Calculations on an O atom (bonded to 1 In, 1 Ga and 1 Zn; 2.98 Å from the defect) at an O vacancy with one H 2.7 Å away (charge -1; as H on metal; the missing O was bonded to 2 In and 2 Zn; the metals nearest to the vacant site are In at 1.7 Å, Zn at 1.9 Å, In at 2.0 Å, Zn at 2.7 Å and Ga at 3.6 Å) in amorphous In-Ga-Zn-O (In:Ga:Zn = 5:1:6) with HSE06 on r2SCAN geometries (remark: such values missed their lab check; a learned potential made the glass; it may ionize in a larger cell; metals trap two of the electrons, and in HSE06 such forms are almost never as stable as charge +1) yield a quadrupole coupling C_Q of ¹⁷O of 4.53 MHz.

Calculations on rutile-phase GeO₂ (space group P42/mnm) with 6.25% of the Ge atoms replaced by Mo (2.2×10²¹ cm⁻³) (periodic neutral impurities, r2SCAN lattice of the undoped host, spin-orbit coupling neglected) with TASK on r2SCAN geometries (remark: not checked against measurements) yield a band velocity relative to the undoped band's (corrected for the array's band folding, conduction band, at the level that one electron per dopant would reach) of 1, a spectral weight kept by the unfolded band (conduction band, at the level that one electron per dopant would reach) of 88 %, a share of the band on Mo (conduction band, at the level that one electron per dopant would reach) of 2.8 % and a share of the band on the replaced atom before doping (conduction band, at the level that one electron per dopant would reach) of 3.5 %.

With rev-vdW-DF2, we obtain for gaseous Mn(C17H23)2 (C17H23 has SMILES CC(C)(C)c1c[c-](C(C)(C)C)c2ccccc12) (from the crystal with space group P21/c, 4 formula units per primitive cell) a dipole moment of 1.60 D and a mean Mn-C bond length of 2.390 Å.

With rev-vdW-DF2, we obtain for a 5-atom Ta cluster on monolayer MoTe2 (unreacted with the surface) (remark: the same calculation in r2SCAN+rVV10 missed its lab check; the flat form isn't level) an energy of the heaped or upright form less the flat-lying form of -1.92 eV.

With optB88-vdW//rev-vdW-DF2, we obtain for SiH₃CH₃ adsorbed on the Cl-precovered (8.5 nm⁻²), Co/Si-terminated CoSi(100) surface (lateral cell area: 1.17 nm²) (remark: the same calculation in rev-vdW-DF2 missed its lab check on clean surfaces; the surface itself rearranges) an adsorption energy (negative if bound) of -0.37 eV.

Calculations on indium substituting for hafnium near the interface of amorphous HfO₂ on amorphous In₂O₃ (at a depth of 1.3 Å in amorphous HfO₂ from interface 1, 6-fold coordinated by O) with DFT (r2SCAN) (remark: one site in one model; shallow levels aren't counted) yield a stable charge with the Fermi level at the VBM of amorphous In2O3 of 1 e and a stable charge with the Fermi level at the CBM of amorphous In2O3 of -1 e.

Calculations on interstitial Fe in 2H-MoSe2 (P63/mmc) with r2SCAN+rVV10 with HSE06 band edges (remark: a lower state may be missing; a charge may not be stable) yield a highest stable charge of 2 e.

Calculations on a vacancy–W defect pair (V(Ga)–W(In)) in monoclinic InGaZnO₄ (P2/m) (cation-ordered structure, In site coordinated by 6 O, average distance 2.19 Å, total magnetic moment 1 μB for q = +1 and 0 μB for q = 0, metastable configuration for q = +1) with DD-r2SCAN (remark: the same atoms are lower as another defect; such values missed their lab check) yield an emission width at 0 K (electron capture at charge +1) of 0.48 eV and an emission width at 0 K (hole capture at charge 0) of 0.38 eV.

Calculations on N_O point defect in a-HfO₂ sandwiched by Pt(111) contacts (4-fold Hf-coordinated site in a-HfO₂, 8.9 Å from the electrode's outermost plane at interface 1, 9.9×10¹³ cm⁻²) with LAK (remark: one site in one model; includes a wider rearrangement of the stack; includes a false magnetism of the electrode; not checked against measurements) yield a formation energy at the electrode's Fermi level (against N2 molecules and O2 molecules) of 4.79 eV.

Calculations on a free-standing Hf₀.₅Zr₀.₅O₂ slab (parent phase: antipolar orthorhombic Pbca, orientation: (001), cation layers: 6) (Miller indices referred to a 10.0 × 5.2 × 5.1 Å cell, alternating Hf and Zr planes, under -3% biaxial strain, clean surfaces) with PBEsol on r2SCAN+rVV10 geometries (remark: not checked against measurements; it may have no barrier to the lower form; only metastable) yield a surface energy (mean of both faces, relative to the equally strained crystal) of 1.8 J/m2, an energy relative to the bulk monoclinic (P21/c) phase without strain of 579.4 meV per cation and a magnitude of the difference between its faces' vacuum levels of 0.00 eV.

With hybrid DFT (HSE06), we obtain for an N vacancy near the interface of pseudomorphic Al0.5Ga0.5N on GaN(0001) (4.1 Å into the Al0.5Ga0.5N from interface 2, the N face, (000-1), of GaN against Al0.5Ga0.5N, at a site bonded to 2 Al + 2 Ga) (remark: one site in one model; this method missed its lab check) an effective correlation energy U (charge +2) of -0.09 eV, an effective correlation energy U (charge +1) of 2.78 eV and an effective correlation energy U (charge 0) of 0.26 eV.

With PBEsol on HSE06 geometries, we obtain for a H–Be defect pair (Hᵢ–Be(Si)) in 4H-SiC (4H polytype, charge 0, spin 1/2, on the quasi-cubic site of Si, about C1 symmetry, nucleus: Be with 1 H at 1.65 Å and 3 C at 1.74 to 1.93 Å, part of the defect, 1.93 Å from the atom with the most spin) an isotropic ⁹Be hyperfine coupling a of 1.63 MHz, an axial ⁹Be hyperfine coupling b (A∥ = a + 2b) of -0.98 MHz, a quadrupole coupling eQVzz/h of ⁹Be of 1.96 MHz and a net spin on the atom (in its Voronoi cell) of 0.032 electrons.

With DFT (r2SCAN), we obtain for cubic Ta (Im3̄m) (under (123)[1̄1̄1] shear, all other stress components relaxed) a true shear stress (at 1.4% shear strain) of 0.78 GPa, a true shear stress (at 3.5% shear strain) of 1.99 GPa, a true shear stress (at 7% shear strain) of 3.89 GPa, a true shear stress (at 10.5% shear strain) of 5.24 GPa and a true shear stress (at 14% shear strain) of 5.75 GPa.

Calculations on the ligand transfer F* + Hhfac → hfac* + HF, which hands hfac to the added Al atom (originally bonded to 5 F) on α-AlF₃ (011̄2) surface with one additional AlF₃ unit on it (A = 1.92 nm² per surface cell) with RPBE//r2SCAN+rVV10 (remark: not checked against measurements; the product has a lower form) yield a reaction energy (from the separated reactants to the separated products) of 1.65 eV and a desorption energy of the gaseous product of -0.12 eV.

With hybrid DFT (HSE06), we obtain for an O atom (bonded to 3 Si at 1.67 to 1.79 Å; bonded to the added Si; 1.3 Å into the amorphous SiO2 from the interface) at Si on C's site (charge +2; 0.3 Å into the 4H-SiC from the interface) in a stack of SiO2 on 4H-SiC(11-20) (remark: one small model of the interface; includes a wider rearrangement of the stack; atoms move off their sites) an intrinsic-atomic-orbital (IAO) charge of O (ground state) of -0.85 e.

Calculations on wurtzite ZnO with Co on 16.7% of the cation sites (stress-free, one quasi-random Zn40Co8O48 cell, uniform polarization reversal through the layered hexagonal structure) with HSE06 on r2SCAN+rVV10 geometries (remark: not checked against measurements; a structure has almost no gap, so the k-mesh may be too coarse; an electronic state is unsure) yield a switching barrier of 135.3 meV per formula unit.

With PBEsol on HSE06 geometries, we obtain for a Zn–Ca defect pair (Zn(Al)–Ca(Al)) in wurtzite AlN (charge -1, spin 1/2, about Cs symmetry, nucleus: Ca with 5 N at 2.18 to 2.89 Å, part of the defect, 2.19 Å from the atom with the most spin) (remark: the isotropic part lacks core polarization) an isotropic ⁴³Ca hyperfine coupling a of -0.12 MHz and an axial ⁴³Ca hyperfine coupling b (A∥ = a + 2b) of -6.96 MHz.

With r2SCAN+rVV10, we obtain for the band of the antisymmetric Hf-O stretch of O bonded to two Hf and Mo (mixed with the skeletal bend at Mo bonded to Cl and five O; skeletal bend at Hf bonded to seven O; one mode per cell) at the reacting site after the step O-H* + MoO2Cl2 → O-MoO2Cl* + HCl on hydroxylated (001) surface of monoclinic HfO₂ with 7.6 bridging OH groups per nm² (A_cell = 1.1 nm²) (remark: the product may have lower forms; less sure, as it couples to atoms that were held) a share of the named motion in the band of 22 %.

Calculations on Ge on Al's site in alpha-Al2O3 (R-3c) (net spin 1 μB at charge 0 and 0 μB at charge -1) with DD-r2SCAN (remark: one charge is never the lowest (negative U)) yield a transition level above valence band (0/-1) of 6.43 eV and a transition level below conduction band (0/-1) of 3.72 eV.

With r2SCAN with half a core hole, we obtain for an O atom (neighbours Zn at 1.95 Å (which has 4 O), Zn at 1.99 Å (4 O), Zn at 2.01 Å (4 O), Zn at 2.11 Å (4 O)) in amorphous In-Ga-Zn-O (In:Ga:Zn = 1:3:6) (melt-quench model no. 6, without defects, 1 eV smearing, energy calibration from the experimental ZnO peak position) (remark: not checked against measurements; a learned potential made the glass) a peak cross-section of the O K-edge absorption (1st of 3 peaks) of 1.23 Mb, a peak cross-section of the O K-edge absorption (2nd of 3 peaks) of 1.30 Mb and a peak cross-section of the O K-edge absorption (3rd of 3 peaks) of 0.50 Mb.

Calculations on an O atom (neighbours Ga at 1.91 Å (which has 4 O), Zn at 2.00 Å (3 O), In at 2.13 Å (5 O); 2.35 Å from the defect) at an O vacancy with one H 3.7 Å away (charge -1; as H on metal; the missing O was bonded to 1 In, 1 Ga and 2 Zn; the metals nearest to the vacant site are Zn at 1.6 Å, In at 2.0 Å, In at 2.2 Å, Zn at 2.3 Å and Ga at 3.0 Å) in amorphous In-Ga-Zn-O (In:Ga:Zn = 4:2:3) with DFT (r2SCAN) (remark: such values missed their lab check; a learned potential made the glass; it may ionize in a larger cell; metals trap two of the electrons, and in HSE06 such forms are almost never as stable as charge +1) yield a quadrupole coupling C_Q of ¹⁷O of 4.97 MHz and a field-gradient asymmetry η of 0.66.

With collision-limit rate theory on ωB97M-V//ωB97X-D3(BJ), we obtain for the gas-phase ligand exchange WH3(O)Cl + AlH3 → WH4(O) + AlH2Cl (remark: not checked against measurements; no saddle was found, and the real rate may be far lower; the pair may be trapped as a complex) a log10 of an upper bound on the reaction probability per collision (100 °C, high-pressure limit) of -3.3, a log10 of an upper bound on the reaction probability per collision (200 °C, high-pressure limit) of -2.4, a log10 of an upper bound on the reaction probability per collision (300 °C, high-pressure limit) of -1.9 and a log10 of an upper bound on the reaction probability per collision (400 °C, high-pressure limit) of -1.5.

With DFT (r2SCAN), we obtain for a suspended 1.32 nm diameter [100]-oriented nanowire of orthorhombic ZrSi₂ (Cmcm) (30 atoms per unit cell, composition Zr₁₀Si₂₀) (remark: partly reconstructed from the ideal cut) a mean change in bond length on relaxing from the ideal cut of -0.8 % and a largest distance between nuclei across the wire of 11.8 Å.

Calculations on the silicon nitride wet-etch step in which water, aided by H₃PO₄, cleaves the Si–N bond of SiF₂-NH in the ring cluster model SiF₂NH(SiH₂NH)₂ in aqueous solution (3 additional explicit H₂O, etchant at 1 mol L⁻¹, associative reaction path) with ωB97M-V/SMD//B3LYP-D4 (remark: this method missed its lab check; ωB97M-V's Si-N barriers are far below those from measured etch rates) yield a gas-phase electronic part of the Gibbs energy barrier at 25 °C of 75.0 kJ/mol, a continuum solvation part of the Gibbs energy barrier at 25 °C of 9.2 kJ/mol, a zero-point part of the Gibbs energy barrier at 25 °C of -6.0 kJ/mol, a thermal enthalpy part of the Gibbs energy barrier at 25 °C of -1.9 kJ/mol and an entropic (-TΔS) part of the Gibbs energy barrier at 25 °C of 0.2 kJ/mol.